{"formula": "Mg6SiO8", "sg": "Fm-3m, cubic", "xc": "DFT-HSE06", "calculated least direct gap [eV]": 6.86}
{"formula": "TiCaLi2O4", "sg": "I-42m, tetragonal", "xc": "DFT-HSE06", "calculated least direct gap [eV]": 6.24}
{"formula": "ZnHfN2", "sg": "P3m1", "xc": "DFT-HSE06", "calculated least direct gap [eV]": 3.72, "calculated band gap with spin-orbit coupling [eV]": 3.31}
{"formula": "Co3O5B ludwigite", "xc": "r2SCAN+U", "calculated least direct gap [eV]": 1.73}
{"formula": "CaAl2Sb2O7", "sg": "R32", "xc": "DFT-HSE06", "calculated least direct gap [eV]": 4.70, "calculated band gap with spin-orbit coupling [eV]": 4.35, "density [g/cm³]": 4.07, "energy above competing phases [meV/atom]": 43}
{"formula": "ErBi3O6", "sg": "R-3", "xc": "DFT-HSE06", "remark": "4f levels left out", "calculated least direct gap [eV]": 3.71, "calculated band gap with spin-orbit coupling [eV]": 3.46}
{"formula": "chalcopyrite InAgSe2", "sg": "I-42d, tetragonal", "xc": "DFT-HSE06", "calculated least direct gap [eV]": 0.93, "experiment": "band gap = 1.24 eV (chalcopyrite, 300 K)"}
{"formula": "WCaO4", "sg": "I4_1/a, tetragonal", "xc": "DFT-HSE06", "calculated least direct gap [eV]": 5.68}